First-principles data

Calculations on an O atom (bonded to 2 Ga and 1 Zn; 2.00 Å from the defect) at interstitial H (charge +1; as a hydroxyl; nearest metals Zn at 2.3 Å, Zn at 2.4 Å, In at 2.5 Å, Ga at 2.7 Å and Ga at 3.4 Å) in low-density amorphous InGaZnO₄ (5.53 g/cm³) with DFT-r2SCAN (remark: such values missed their lab check; a learned potential made the glass) yield a ¹⁷O quadrupolar coupling constant C_Q of 3.92 MHz and an asymmetry parameter η of the electric field gradient tensor of 0.64.